Q: What does r2SCAN+rVV10 give for an O atom (in C9H17N2O3Zr; bonded to C and O; accepting an H bond from O; one of 2 alike) of the adsorbed product of the step O-Zr(C5H5)(NMe2)2* + O3 → O-Zr(NMe2)2(C5H5O3)* (earlier: ZrCp(NMe2)3 binds at O-H and loses NMe2 as HNMe2) on α-cristobalite SiO2(101) with 4.9 single silanols per nm² (coverage 0.61 per nm²) (remark: the product may have lower forms)?
A: The oxygen–carbon bond length is 1.46 Å, the oxygen–oxygen bond length is 1.47 Å, the H···A distance as acceptor A in O–H···A is 1.99 Å and the z − z(top heavy atom of the adsorbate-free surface) is 2.0 Å.